Compound, Symmetry, Theory, Result
LaMg₂In, "P4/mmm, tetragonal", DFT (r2SCAN), "absorption cross section per particle volume (C_abs/V) for a small sphere immersed in water, 400 to 700 nm 24 μm²/μm³; absorption cross section per particle volume (C_abs/V) for a small sphere immersed in water, 700 to 1350 nm 5.4 μm²/μm³"
LaCoAl₄Si₂, "P4/mmm, tetragonal", DFT (r2SCAN), imaginary dielectric function ε2 (interband only) at 0.5 eV 29; imaginary dielectric function ε2 (interband only) at 0.75 eV 27; imaginary dielectric function ε2 (interband only) at 1 eV 29; imaginary dielectric function ε2 (interband only) at 1.25 eV 29; imaginary dielectric function ε2 (interband only) at 1.5 eV 28; imaginary dielectric function ε2 (interband only) at 2 eV 25